First-principles data

[PBEsol ΔSCF on r2SCAN+rVV10 geometries] Si0.5Ge0.5(100)-(2×1) slab whose dimer atoms each carry one H, C atom (in C2H5Zn; bonded to 3 H and C) of reacted ZnEt2 (split into C2H5Zn (on Ge) and C2H5 (on Si)), θ = 0.82 nm⁻² (remark: its lab check passed, but had no case like this; one random arrangement of the alloy; other products may be lower): C 1s XPS binding energy referred to the vacuum level of the surface before adsorption and calibrated to a single measured peak = 289.74 eV
[transition-state theory on r2SCAN+rVV10] bare C54 TiSi2(001) surface, reaction [C6H5N]H* + Hf(NMe2)4 → [C6H5N]Hf(NMe2)3* + HNMe2 (Hf(NMe2)4 = tetrakis(dimethylamido)hafnium) at a full inhibitor layer of aniline (bound by aniline → C6H6N* + H*; 4.5 per nm²), less one molecule per cell,, surface cell area 1.57 nm², p = 10 Pa (remark: not checked against measurements; other bonds change too; the slab has a lower form; with estimated vibrations): log10 of the site-normalised net rate (s⁻¹) at 150 °C, parallel reactions not considered = -15.9, log10 of the site-normalised net rate (s⁻¹) at 250 °C, parallel reactions not considered = -14.2, log10 of the site-normalised net rate (s⁻¹) at 350 °C, parallel reactions not considered = -13.1
[r2SCAN+rVV10] Mg-doped tetragonal (P42/nmc) ZrO2 with Mg on 6.25% of cation sites and compensating vacancies on 3.12% of O sites, 0% biaxial strain relative to the polar phase's (111) plane, lowest-energy orientation for this phase, one Zr30Mg2O62 SQS cell (remark: not checked against measurements): minimum pseudocubic lattice parameter = 5.077 Å, middle pseudocubic lattice parameter = 5.079 Å, length of the longest pseudocubic cell edge = 5.180 Å
[rev-vdW-DF2] surface reaction Mo(NH)F2(ads) → Mo(HF)NF(ads) on Mo/N-terminated β-Mo2N(001) (remark: this method puts whole depositions too far uphill): reaction energy relative to isolated adsorbed species, without coadsorbate interactions = 1.79 eV
[r2SCAN with HSE06 band edges] C-type dysprosium oxide, Hf_{Dy} defect, lattice site of multiplicity 8 and Wyckoff letter a, bonded to 6 O, bond lengths averaging 2.28 Å (remark: a lower state may be missing; a charge may not be stable; a further charge may be stable; this method missed its lab check): most positive thermodynamically stable charge state = 1 e, minimum stable charge state = -1 e
[PBE0-D3(BJ)/SMD//B3LYP-D4] Si–Si bond oxidation by H2O2 in water at a SiH2-Si edge site of the H-capped Si10 cage cluster modeling Si(100), multistep oxidation in 1 M etchant with 3 extra explicit solvent waters (remark: this method missed its lab check): free energy of the pre-reaction complex with respect to the isolated reactants at 25 °C = 27.0 kJ mol⁻¹, ΔG(INT) vs. separated reactants (bond intact, 25 °C) = 101.0 kJ mol⁻¹, relative Gibbs energy of TS2 at 25 °C (forming Si–O, breaking Si–Si and O–O, separated reactants = 0) = 125.1 kJ mol⁻¹, relative free energy of the product complex (PC) at 25 °C, with the sum of the isolated reactants set to zero = -416.0 kJ mol⁻¹
[HSE06 on r2SCAN geometries] an extra Co atom in hydrogenated amorphous silicon carbide (SiC:H) with 42% H, mean over cells' lowest sites (remark: not checked against measurements; the glass is a bond-switching model; this method may prefer other sites; charge or spin leaves the guest in some cells): (+2/+1) thermodynamic transition level above the valence band edge = 0.00 eV
[ωB97M(2)//PBE0-D3(BJ)] gas-phase reaction Ga(NEtMe) → Ga(NHMe) + C2H4 (remark: not checked against measurements): ΔH_rxn at 298 K = 84.3 kJ mol⁻¹
[DFT-HSE06] In3AlAs4 [P-43m], B_{i} defect, atomically ordered alloy (remark: a lower state may be missing; this method missed its lab check): minimum stable charge state = 0.00 e
[ωB97M-V without VV10//ωB97X-D3(BJ)] gaseous Ta(SiH3)F4, name: tetrafluoro(silyl)tantalum (remark: not checked against measurements): static isotropic electronic polarizability α_iso = 10.9 Å³
[ωB97X-D3(BJ)] gas-phase reaction Hf(MeCp)2(CH3)2 + HOSiH2OSiH2OH → Hf(OSiH2OSiH2OH)(MeCp)2(CH3) + CH4, second reactant: a molecular model of a pair of neighbouring silanols; surface modeled: silica: H–O bond length (reacting bond, second reactant) = 0.97 Å, Mayer bond order of the reacting H-O bond in the second reactant = 0.93
[rev-vdW-DF2] AlFI2* -> AlFI* + I* on γ-TiAl(110) with Al termination (remark: this method puts whole depositions too far uphill): reaction energy relative to isolated adsorbed species, without coadsorbate interactions = 0.15 eV